VN [P-6m2], Os migration by the vacancy mechanism, on V's site, paired with a vacancy of V; PBEsol on r2SCAN geometries (remark: the same calculation in r2SCAN missed its lab check); activation energy of diffusion at a fixed vacancy concentration: 2.54 eV
SiCl$_{4}$ on iPr-dad-precovered Ni/Si-terminated NiSi(111) (0.6 iPr-dad/nm²), 1.54 nm² cell, iPr-dad: 1,4-diisopropyl-1,4-diazabutadiene; rev-vdW-DF2; net Bader charge on the adsorbate: -0.06 e; work function change on adsorption: 0.07 eV; highest harmonic wavenumber of the adsorbate: 585 cm-1
bare RuAl(110), ordered monolayer of the sulfonic acid C6H6O3S (R-SO3H → RSO3* + ½ H2, R = phenyl), 3.19 molecules per nm², 2 per cell; rev-vdW-DF2 (remark: not checked against measurements; r2SCAN+rVV10's magnetism here may be an artefact; a ring has leant over, and binds through its carbons); reaction energy per molecule (from the uncoated surface and the gas, negative if favourable): -2.11 eV; reaction energy per area (from the uncoated surface and the gas, negative if favourable): -6.7 eV/nm²
Ni adatom at a close-packed V(110) step; r2SCAN+rVV10 (remark: this method missed its lab check on barriers; the adatom is metastable, as it's lower once it enters or rearranges the surface); hopping barrier on the upper terrace: 0.338 eV; hopping barrier along the step's foot: 0.360 eV; barrier for descending the step by a hop, from its upper edge: 1.358 eV; Ehrlich-Schwoebel barrier by a hop (descent saddle less terrace saddle): 1.244 eV; barrier for descending the step by exchange, from its upper edge: 0.305 eV; Ehrlich-Schwoebel barrier by exchange (descent saddle less terrace saddle): 0.191 eV
hfac loss from BOC(CF$_{3}$)(CHC(CF$_{3}$)(O))* to give B* and hfac* on Ir(100), hfac: hexafluoroacetylacetonate; harmonic transition-state theory on RPBE//rev-vdW-DF2; log10 of the forward rate constant in s⁻¹ (200 °C): 1.6; log10 of the forward rate constant in s⁻¹ (300 °C): 3.5; log10 of the forward rate constant in s⁻¹ (400 °C): 4.9; log10 of the backward rate constant in s⁻¹ (300 °C, per site at unit coverages): 3.0
Al$_{5}$O$_{12}$Y$_{3}$ garnet, substitutional vanadium on the aluminum site, lattice site of multiplicity 16 and Wyckoff letter a, bonded to 6 O, bond lengths averaging 1.92 Å; HSE06 (remark: less sure for a partly filled d or f shell; the host's gap may be too narrow; this method missed its lab check); transition level above valence band (+2/+1): 1.31 eV; transition level below conduction band (+2/+1): 4.97 eV; transition level above valence band (+1/0): 2.77 eV; transition level below conduction band (+1/0): 3.52 eV; transition level above valence band (0/-1): 5.07 eV; transition level below conduction band (0/-1): 1.21 eV
4H-CSi, substitutional oxygen on the carbon site complexed with substitutional titanium on the silicon site, global-minimum configuration found for each charge state; HSE06 (remark: not checked against measurements); lowest principal value of the elastic dipole (positive if it expands the crystal) (charge +1, Fermi level at the valence band top): -4.0 eV; middle principal value of the elastic dipole (positive if it expands the crystal) (charge +1, Fermi level at the valence band top): 8.4 eV; highest principal value of the elastic dipole (positive if it expands the crystal) (charge +1, Fermi level at the valence band top): 12.8 eV
gas-phase oxidative addition TaHCp2 + CH4 → TaH2(CH3)Cp2; r2SCAN-D4//ωB97X-D3(BJ) (remark: the same calculation in ωB97M-V missed its lab check on transition metals' reaction enthalpies; strong spin-orbit coupling is left out); reaction enthalpy at 298 K: -33.6 kJ/mol
(100)-oriented Si$_{0.5}$Ge$_{0.5}$ with a bare surface (tilted dimers, p(2×2) superstructure), B atom (in BCl2; bonded to 2 Cl, and to Ge of the surface) of reacted BCl3 (split into BCl2 (on Ge) and Cl (on Si)), surface coverage 0.82 nm⁻²; r2SCAN on r2SCAN+rVV10 geometries (remark: one random arrangement of the alloy; other products may be lower); Bader charge of B (ground state): 1.29 e
Rh_Ru in Ru(10$\bar{1}$0) (site depth 4.6 Å); rev-vdW-DF2 (remark: this method missed its lab check on pure metals); substitution energy (Rh taken from solid Rh, Ru returned to solid Ru): -0.06 eV
BF$_{2}$* → BF* + F* on Rh(100); optB88-vdW//rev-vdW-DF2 (remark: the same calculation in rev-vdW-DF2 missed its lab check); activation barrier from the adsorbed reactant: 0.75 eV
amorphous ternary oxide containing gallium and zinc in a mole ratio of 2 to 1, Zn atom (bonded to 5 O; 3.65 Å from the defect) at an O vacancy (charge +2; the missing O was bonded to 2 Ga and 1 Zn; nearest metals Ga at 2.0 Å, Ga at 2.3 Å, Zn at 2.5 Å, Ga at 3.1 Å and Ga at 3.4 Å); LAK on r2SCAN geometries (remark: such values missed their lab check; a learned potential made the glass; includes a lasting rearrangement of the glass; the sign means little, as η is near 1); quadrupole coupling C_Q of ⁶⁷Zn: -23.6 MHz
w-AlN, substitutional carbon on the nitrogen site complexed with substitutional germanium on the aluminum site, charge -1, spin 1/2, about Cs symmetry, nucleus: N with 3 Al at 1.86 to 1.87 Å and 1 Ge at 2.05 Å, 2.05 Å from the atom with the most spin; r2SCAN on HSE06 geometries (remark: this charge is never the stable one; in a test radical the isotropic part was over 25% off the all-electron value); isotropic ¹⁴N hyperfine coupling a: 66.7 MHz; axial ¹⁴N hyperfine coupling b (A∥ = a + 2b): 5.35 MHz
α-In$_{2}$Se$_{3}$-type AlGaSe$_{2}$Te monolayer, atomic planes Se/Al/Te/Ga/Se from bottom to top, energy zero: polar form, fourfold metal down, structure: AbCaB, sixfold metals, middle anion centred, lattice relaxed for this structure; LDA (remark: not checked against measurements; rough, as the gap is nearly or fully closed; the gap closes away from the polar form, so it's sensitive to the k-mesh; the polar form is unstable); energy relative to the polar form: -252.33 meV per 5-atom cell
amorphous In-Ga-Zn oxide (In:Ga:Zn = 1:1:2), O atom (neighbours Zn at 1.89 Å (which has 4 O), Zn at 1.91 Å (4 O), In at 2.13 Å (6 O)), defect-free, quenched sample 8, 1 eV broadening, energy scale calibrated to ZnO's measured peak; r2SCAN with a full core hole (remark: such values missed their lab check; a learned potential made the glass); onset of the O K-edge absorption (where the cross-section reaches 0.25 Mb): 531.82 eV; centroid of the O K-edge absorption (over 528 to 548 eV): 538.26 eV; peak energy of the O K-edge absorption (1st of 2 peaks): 533.7 eV; peak energy of the O K-edge absorption (2nd of 2 peaks): 537.1 eV
reaction NiCp(NO)* → Ni(NO)* + (Cp)* on Ni-terminated δ-Ni2Si(100) (axes b < a < c) precovered with 22.9 Ni per nm², simulation cell of 1.05 nm² in the surface plane; rev-vdW-DF2 (remark: this method missed its lab check on clean surfaces' barriers; the saddle has no imaginary mode on a rigid slab; the clean surface was searched harder than the layer); energy of the transition state less that on the clean surface, both relative to the gas: -1.76 eV
Si(111)-(2×2) with adatoms and rest atoms, originally bare, with an adsorbed HF density of 5.9 nm⁻², lateral cell area of 1.53 nm²; r2SCAN+rVV10 (remark: a rebuilt layer, which a real surface needn't reach; from a provisional projection); mean F-Si ICOHP (added F bonded to 1 Si): -8.69 eV; mean F-Si bond order ICOBI (added F bonded to 1 Si): 0.69
rearranged form of fluorinated wurtzite ZnO(10-10), with F, recoil ejection of O from the surface, O knocked outward at 0° to the surface normal, starting 1.75 Å below the highest atom, 4 O-Zn bonds to the substrate, 1.34 nm² supercell at 0 K; r2SCAN+rVV10 on r2SCAN geometries (remark: not checked against measurements); frozen-atom removal energy (to take neutral O far away with every atom frozen): 7.11 eV
tetragonal O$_{3}$SrTi [I4/mcm], substitutional osmium on the titanium site, spin-polarized, total moment 2 μB at charge state 0 and 1 μB at charge state -1; HSE06 (remark: depends on the cell's size; may include a distortion of the host itself; such values missed their lab check); relaxation energy (charge 0, from the geometry of charge -1): 0.72 eV; Huang Rhys factor (charge 0, from the geometry of charge -1): 14; effective phonon energy (charge 0, along the 0/-1 configuration coordinate): 40 meV; relaxation energy (charge -1, from the geometry of charge 0): 0.70 eV; Huang Rhys factor (charge -1, from the geometry of charge 0): 13; effective phonon energy (charge -1, along the 0/-1 configuration coordinate): 41 meV
bare β-Mo2N(001), ordered monolayer of the amine C18H39N (R-NH2 → RNH2*, R = octadecyl), 3.69 molecules per nm², 2 per cell; rev-vdW-DF2 (remark: this kind of calculation missed its lab check; r2SCAN+rVV10's magnetism here may be an artefact; such tilts were far too large); mean tilt of the tails from the surface normal: 52 degrees
Ni on Si's site near the interface of pseudomorphic Si0.75Ge0.25 on Si(001), 1.9 Å into the Si from interface 1, at a site bonded to 4 Si; HISS (remark: one site in one model; shallow levels aren't counted); stable charge with the Fermi level at the VBM of Si0.75Ge0.25: 0.00 e; stable charge with the Fermi level at the CBM of Si0.75Ge0.25: -2 e
rutile GeO$_{2}$, substitutional nitrogen on the oxygen site, net magnetization 1 μB (q = +2), 0 μB (q = +1), metastable geometry for q = +2; HISS (remark: one charge is never the lowest (negative U); such values missed their lab check); emission width at 0 K (electron capture at charge +2): 0.64 eV
Cl on O's site in amorphous In-Ga oxide (In:Ga = 2:1), mean over sites; HSE06 (remark: a learned potential made the glass; not checked against measurements; a lower hop is often missed; one hop doesn't show how mobile it is); lowest single-hop barrier (charge +1, Cl moves to another place): 1.63 eV
O-deficient site (V_O) with 2 H added, close to the a-HfO$_{2}$/a-SiO$_{2}$ interface, d$_{int}$ = 5.5 Å (in a-SiO$_{2}$, from interface #1); HSE06 (remark: one site in one model; the passivant doesn't stay bonded at the defect; its depth differs with its charge); net spin moment (charge state +4): 0.00 μB
gas-phase proton-transfer reaction NbBr$_{5}$ + H$_{2}$O$_{2}$ → Nb(OOH)Br$_{4}$ + HBr; ωB97X-D3(BJ); reaction entropy at 298 K and 1 bar: -16.1 J/(mol K); zero-point contribution to the reaction enthalpy: -7.4 kJ/mol
alpha-quartz SiO2 [P3221], C on O's site next to F on O's site, net spin 0 μB at charge +1 and 1 μB at charge 0; HSE06 (remark: such values missed their lab check); relaxation energy (charge +1, from the geometry of charge 0): 1.07 eV; Huang Rhys factor (charge +1, from the geometry of charge 0): 25; effective phonon energy (charge +1, along the +1/0 configuration coordinate): 33 meV; relaxation energy (charge 0, from the geometry of charge +1): 1.26 eV; Huang Rhys factor (charge 0, from the geometry of charge +1): 27; effective phonon energy (charge 0, along the +1/0 configuration coordinate): 38 meV
gallium vacancy near the heterointerface of pseudomorphic In$_{0.5}$Ga$_{0.5}$As grown on InP(001), 8.1 Å inside the In$_{0.5}$Ga$_{0.5}$As layer from interface no. 1, 4-fold As coordination; HSE06 (remark: one site in one model; the defect moves or rebonds away from this site); net spin moment (charge state +2): 1 μB; shortest distance across the vacancy, As-As (charge state +2): 2.47 Å; largest Hirshfeld spin of one atom, on In (charge state +2): 0.21 μB
CTi [Fm$\bar{3}$m], bismuth diffusing by the vacancy mechanism, Ti-substitutional, in a pair with V_Ti, rich limits at Δμ$_{i}$ = 0 or zero vacancy formation energy, whichever is reached first, without other compounds; optB86b-vdW on r2SCAN geometries (remark: the same calculation in r2SCAN missed its lab check; a lower path may be missing; diffusion in real samples may be far faster); activation energy of diffusion with equilibrium vacancies (Ti-rich): 7.51 eV; activation energy of diffusion with equilibrium vacancies (C-rich): 6.64 eV
wet-etch step in which aqueous F⁻ breaks the Ge-Si bond of the SiGe cluster model GeH$_{2}$(SiH$_{3}$)-SiH$_{3}$, adduct-free direct pathway, 1 M etchant, 4 added explicit waters; ωB97M-V/SMD//B3LYP-D4 (remark: this method missed its lab check); electronic energy of the reactant complex relative to the separated reactants: -23.1 kJ/mol; electronic energy of the first transition state relative to the separated reactants (Ge-F forms, Ge-O forms and Ge-Si breaks): 117.2 kJ/mol; electronic energy of the intermediate relative to the separated reactants (with the bond broken and a new group on the center): 103.7 kJ/mol; electronic energy of the second transition state relative to the separated reactants (Ge-F breaks and H transfer): 121.2 kJ/mol; electronic energy of the product complex relative to the separated reactants: -1.4 kJ/mol
a-In-Nb-O (In:Nb = 5:1) containing an H_i defect, mean over sites, Fermi level at the conduction band minimum, against ½H$_{2}$; DD-PBE0 (remark: a learned potential made the glass; not checked against measurements; single trapped electrons weren't searched, and may be lower in hybrids; some of its traps are shallow in r2SCAN, and may ionise in a larger cell); formation energy (charge -1): 0.05 eV
non-crystalline ZrF$_{4}$, reaction Zr(PMe3)* + PMe3(g) → Zr(PMe3)2* at a top Zr atom (originally bonded to 6 F), lateral cell area of 1.39 nm²; r2SCAN+rVV10 (remark: not checked against measurements; a state may be metastable; one site of one small amorphous model); reaction energy of the ligand's uptake: -0.97 eV
ordered PbZr$_{0.5}$Ti$_{0.5}$O$_{3}$ [R3m], substitutional vanadium on the titanium site; HSE06 (remark: this charge state isn't settled); distance from the V atom to its nearest neighbour, O (charge -3): 1.95 Å; displacement of the V atom from the lattice site (charge -3): 0.11 Å